monoclinic CAS2 (space group P2_1, no. 4) by r2SCAN meta-GGA => electrons per atom (filled shells, Al 3p) 0.7, band centre from the valence band top (filled shells, Al 3p) -3.39 eV, electrons per atom (filled shells, Si 3p) 0.9, band centre from the valence band top (filled shells, Si 3p) -3.89 eV, electrons per atom (filled shells, O 2p) 5.2, band centre from the valence band top (filled shells, O 2p) -2.31 eV
cubic F12K4Mg3V (space group Im-3m, no. 229) by HSE06 hybrid DFT => sizes of the largest moments within atomic spheres (V) 2.26 μB
Sr2MgZn3Al4 (space group P-4m2) by r2SCAN meta-GGA => reflectance (450 nm) 56 %, reflectance (550 nm) 56 %, reflectance (633 nm) 59 %, reflectance (650 nm) 58 %
orthorhombic B3GeO7Rb (space group Pna2_1, no. 33) by r²SCAN shifted to the HSE06 gap => refractive index at long wavelengths 1.57, electronic permittivity 2.45, refractive index at 589 nm 1.58, birefringence at long wavelengths 0.017, birefringence at 589 nm 0.018, Abbe number 75
orthorhombic YZn3 (space group Cmcm, no. 63) by r2SCAN meta-GGA => reflectance (450 nm) 53 %, reflectance (550 nm) 54 %, reflectance (633 nm) 55 %, reflectance (650 nm) 56 %
monoclinic AlSnSr2 (space group P2_1/m, no. 11), 119Sn Mössbauer effect by r2SCAN meta-GGA => isomer shift against CaSnO3 or SnO2 (Sn) 1.87 mm/s, quadrupole splitting (Sn) -0.22 mm/s, field gradient Vzz (Sn) 2.43 ×10²¹ V/m², field gradient's asymmetry (Sn) 0.65
CaAuScTe3 (space group P21/m) by r²SCAN+rVV10 shifted to the HSE06 gap => refractive index at long wavelengths 3.40, electronic permittivity 11.5, refractive index at 589 nm 4.03, birefringence at long wavelengths 0.335, birefringence at 589 nm 0.266, onset of direct absorption at 1 per μm 0.63 eV
tetragonal ClPtSe (space group P4_2/mmc, no. 131) by r2SCAN meta-GGA => energy of formation -0.54 eV/atom
orthorhombic At2Br2Pt (space group Cmmm, no. 65) by HSE06 hybrid DFT => calculated band gap 0.67 eV
trigonal Cl2CoH2MgO2 (space group P3m1, no. 156) by r²SCAN+U+rVV10 => volume 12.5 Å³/atom
Ac2MnSnO6 (space group C2/m) by HSE06 hybrid DFT => sizes of the largest moments within atomic spheres (Mn) 4.21 μB
hexagonal CaHf2N3 (space group P6_3/mmc, no. 194) by r2SCAN meta-GGA => unscreened plasma energy of free electrons 4.40 eV, least unscreened plasma energy over polarisations 3.18 eV, lowest plasmon 14.17 eV, interband onset 0.85 eV, plasmonic quality −ε1/ε2 at 633 nm 0.23, sunlight absorbed by an opaque piece 54 %
monoclinic Au2Cu6Zn (space group C2/m, no. 12) by r2SCAN meta-GGA => energy of formation 0.00 eV/atom
orthorhombic F6FrTiV (space group Imma, no. 74) by HSE06 hybrid DFT => sizes of the largest moments within atomic spheres (V) 2.25 μB, sizes of the largest moments within atomic spheres (Ti) 0.74 μB
orthorhombic Ag4Pd3Pt (space group Immm, no. 71) by r2SCAN meta-GGA => states at the Fermi level 0.47 per eV per atom
orthorhombic Fe2Mo3O8 (space group Cmc2_1, no. 36) by r²SCAN+U => mean Bader charge (Fe) 1.51 e, mean Bader charge (Mo) 2.15 e, mean Bader charge (O) -1.18 e